Calculated properties

## hexagonal Bi1 Ti6 Zn1 [#187], Pb on the Bi site (Pb_Bi), 1-in-6 replacement
N12 results
remark: doubtful: it includes the strain energy of another functional's geometry
energy of substitution: 0.38 eV

## monoclinic Al3 As5 In4 P2 [#8], neutral Al vacancy (V_Al) (next to 1 As and 3 P), 56-atom supercell, elemental reference states
DFT (r2SCAN) results
ΔE_f: 4.04 eV

## tetragonal Al1 Ta1 Ti1 W1 [#99], (110) face, slab thickness = 6.9 Å
DFT (LDA) results
vacuum work function: 4.95 eV

## tetragonal Ag1 Cu2 Ni3 Sn2 [#115], neutral Ag antisite on the Cu site (Ag_Cu), 32-atom supercell, elemental reference states
DFT-PBEsol results
ΔE_f: 0.37 eV

## tetragonal Ca1 Sr2 [#139], (110) face, slab thickness = 11.6 Å
DFT (r2SCAN) results
surface energy: 0.39 J m-2

## InGa5As3Sb3 [Cm]
N12 results
heat of formation: -0.19 eV atom⁻¹

## BaNiZnAs2 [I-4m2]
vdW-DF results
remark: doubtful: it includes the strain energy of another functional's geometry
heat of formation: -0.54 eV atom⁻¹

## V7W6 [R-3m]
DFT-PBEsol results
elastic tensor component C33: 416.2 GPa
elastic tensor component C44: 89.07 GPa
Poisson's ratio (Hill): 0.335
longitudinal wave speed c_L in a polycrystal: 5.463 km s⁻¹
v_t (polycrystal): 2.723 km s⁻¹
elastic Debye temperature θ_D: 375.1 K

## stishovite (silica), (100) face, slab thickness = 6.3 Å
HSE06@PBE results
E_vac − E_CBM: 3.38 eV
experiment: SiO2 (amorphous): electron affinity 0.9 eV (300 K, approximate)

## monoclinic Ge3 Nb4 Si5 Ti4 [#6]
optB86b-vdW results
DOS near E_F (about ±0.4 eV): 0.556 states/eV per atom

## hexagonal Ru3 V1 [#194], (0001) face, slab thickness = 4.2 Å
mBEEF results
vacuum work function: 4.71 eV

## TaNbV2O10 [P1], neutral O vacancy (site 7 of 10), 28-atom cell, from the pure elements
DFT-PBEsol results
remark: doubtful: it relaxed to a cell whose proportions differ from the given one's by over 8%
ΔE_f: 1.82 eV

## monoclinic Pb4 Se2 Sn3 Te5 [#8], In on the Pb site (In_Pb) (site 4 of 4), 1-in-12 replacement
hybrid DFT (HSE06) results
energy of substitution: 0.51 eV

## rhombohedral polonium, (11-20) face, slab thickness = 11.9 Å
HSE12 results
remark: doubtful
vacuum work function: 4.58 eV

## orthorhombic N2 O1 Ta1 Y1 [#26], (110) face, slab thickness = 9.4 Å
r2SCAN+D3(BJ) results
surface energy: 1.75 J m-2

## monoclinic Mo1 Nb1 W4 [#12]
SOGGA results
DOS near E_F (about ±0.4 eV): 0.447 states/eV per atom